DFT results

When As4Se5 (P21/m, no. 11) is calculated with HSE06+D3(BJ), the theoretical bandgap energy is 1.68 eV. We ran r2SCAN+rVV10 on RbCd4P2As (R-3m) and found that its theoretical bandgap energy is 0.26 eV. We ran hybrid DFT (HSE06) on Ca2GeTe3 (P-3m1) and found that its theoretical bandgap energy is 2.13 eV. We ran hybrid DFT (HSE06) on Mg2ZnPb3Se3Te3 (Cm, no. 8) (fixed Mg2ZnCd3Se3Te3 cell) and found that its theoretical bandgap energy is 1.13 eV. When Ba4AsSe2Br (P2/m, no. 10) is calculated with DFT (PBEsol), the theoretical bandgap energy is 0.35 eV. When CaIrRuGe2 (I-4m2, no. 119) is calculated with HISS+SOC, the theoretical bandgap energy is 0.00 eV. We ran hybrid DFT (HSE06) on Li4CaBi2 (R-3m, no. 166) and found that its theoretical bandgap energy is 0.99 eV. We ran hybrid DFT (HSE06) on SnGeSiO6 (P312) (-4.5% biaxial strain in the (0001) plane, other dimensions held) and found that its theoretical bandgap energy is 5.74 eV. When CdZn3SeTe3 (Pmm2, no. 25) is calculated with DFT (PBEsol), the theoretical bandgap energy is 0.91 eV. We ran hybrid DFT (HSE06) on ordered Mo0.5W0.5O3 (P4/n, no. 85) and found that its theoretical bandgap energy is 1.67 eV. We ran GW (G0W0@r2SCAN) on Bi2SSeTe (P21/m, no. 11) and found that its theoretical bandgap energy is 0.78 eV. We ran RS-DDH on SrSnN2 (I-42d, no. 122) and found that its theoretical bandgap energy is 2.33 eV.